Simulation summary

[r2SCAN+rVV10] As1 Ba3 N1 (#62): crystal density = 5.38 g cm⁻³, E_hull (compound itself excluded from the hull) = 26 meV per atom, cohesion energy = 3.95 eV per atom
[DFT-r2SCAN] Pd2 Si2 Y1 (#129): crystal density = 6.96 g cm⁻³, cohesion energy = 5.25 eV per atom, density of states at the Fermi energy = 0.41 per eV per atom
[DFT-r2SCAN] Lu4 Os9 Ta3 (#221): crystal density = 18.24 g cm⁻³, cohesion energy = 7.38 eV per atom, density of states at the Fermi energy = 0.31 per eV per atom
[DFT-r2SCAN] CsRbKP (P63mc): crystal density = 2.98 g cm⁻³, E_hull (compound itself excluded from the hull) = 6 meV per atom, cohesion energy = 1.73 eV per atom
[r2SCAN+rVV10] KCo2O4 (P21/m): crystal density = 4.38 g cm⁻³, E_hull (compound itself excluded from the hull) = -26 meV per atom, cohesion energy = 4.70 eV per atom
[r2SCAN+U] Ca2 Cr1 O4 (#62): crystal density = 3.23 g cm⁻³
[DFT-r2SCAN] Nb2Co7 (Fmmm): crystal density = 9.03 g cm⁻³, E_hull (compound itself excluded from the hull) = 11 meV per atom, cohesion energy = 5.15 eV per atom, density of states at the Fermi energy = 1.00 per eV per atom
[r2SCAN+rVV10] monoclinic rubidium molybdate: crystal density = 4.01 g cm⁻³, E_hull (compound itself excluded from the hull) = -146 meV per atom, cohesion energy = 5.02 eV per atom; vs measured: density 3.877 g/cm³ (I, monoclinic, X-ray powder diffraction)
[DFT-r2SCAN] MnFeS2 (I-42d): crystal density = 3.62 g cm⁻³, E_hull (compound itself excluded from the hull) = 26 meV per atom, cohesion energy = 4.26 eV per atom
[r2SCAN+rVV10] Mn1 O1 P1 U1 (#129): crystal density = 9.17 g cm⁻³, E_hull (compound itself excluded from the hull) = -35 meV per atom, cohesion energy = 5.93 eV per atom, density of states at the Fermi energy = 0.25 per eV per atom
[DFT-PBE] Tm3NbO7 (Cm): crystal density = 8.23 g cm⁻³, E_hull (compound itself excluded from the hull) = 38 meV per atom
[DFT-r2SCAN] Ca1 Fe2 O6 Pt1 (#61): crystal density = 6.02 g cm⁻³, E_hull (compound itself excluded from the hull) = 48 meV per atom, cohesion energy = 5.11 eV per atom
[DFT-r2SCAN] LiBaVO4 (P63): crystal density = 4.00 g cm⁻³, E_hull (compound itself excluded from the hull) = 36 meV per atom, cohesion energy = 5.69 eV per atom
[DFT-PBE] Al1 Na1 S2 (#33): crystal density = 2.01 g cm⁻³, E_hull (compound itself excluded from the hull) = -73 meV per atom, cohesion energy = 3.88 eV per atom
[DFT-r2SCAN] Rb1 Se2 Yb1 (#166): crystal density = 5.70 g cm⁻³, E_hull (compound itself excluded from the hull) = -13 meV per atom, cohesion energy = 3.75 eV per atom, density of states at the Fermi energy = 0.77 per eV per atom
[DFT-r2SCAN] Au1 H6 K1 (#166): crystal density = 3.87 g cm⁻³, E_hull (compound itself excluded from the hull) = 126 meV per atom, cohesion energy = 2.31 eV per atom
[r2SCAN+rVV10] NaVN2 (C2/c): crystal density = 2.31 g cm⁻³, cohesion energy = 4.66 eV per atom
[DFT-r2SCAN] Fe2 Ni5 Si1 (#123): crystal density = 8.30 g cm⁻³, E_hull (compound itself excluded from the hull) = 33 meV per atom, cohesion energy = 4.90 eV per atom, density of states at the Fermi energy = 0.55 per eV per atom
[DFT-r2SCAN] Be1 Pt3 Sc3 Si2 (#189): crystal density = 9.26 g cm⁻³, E_hull (compound itself excluded from the hull) = 5 meV per atom, cohesion energy = 5.86 eV per atom, density of states at the Fermi energy = 0.47 per eV per atom
[DFT-r2SCAN] Cs2 Hf1 O9 Zr3 (#160): crystal density = 6.03 g cm⁻³, E_hull (compound itself excluded from the hull) = 85 meV per atom, cohesion energy = 6.60 eV per atom
[DFT-r2SCAN] P4 Rb2 Si1 Zn3 (#21): crystal density = 3.83 g cm⁻³, E_hull (compound itself excluded from the hull) = 17 meV per atom, cohesion energy = 2.89 eV per atom
[r2SCAN+rVV10] diantimony tetroxide (#33): crystal density = 6.62 g cm⁻³, E_hull (compound itself excluded from the hull) = -87 meV per atom, cohesion energy = 4.40 eV per atom; vs measured: density 6.64 g/cm³ (cervantite); SbO2 (phase not stated): cohesive energy 4.1853 eV per atom (0 K)
[DFT-PBE] RbTlS (P21/m): crystal density = 4.90 g cm⁻³, E_hull (compound itself excluded from the hull) = -43 meV per atom, cohesion energy = 2.68 eV per atom
[r2SCAN+rVV10] Cs3 Lu5 Sb6 (#22): crystal density = 5.73 g cm⁻³, E_hull (compound itself excluded from the hull) = 235 meV per atom, cohesion energy = 3.81 eV per atom